Calculated properties

## reaction Ru(CH2CHCH2)* + O* → Ru(CH2CHCH)* + OH* on the Ru(0001) surface
rev-vdW-DF2 results
C-H bond length in the transition state (breaking bond): 1.42 Å
hydrogen-oxygen distance in the activated complex (bond being formed): 1.22 Å
abs(ν_imag) at the TS, rigid slab: 1414 cm-1
net Bader charge of the adsorbate at the transition state: -0.73 e
E_ZPE(TS) − E_ZPE(IS): -0.18 eV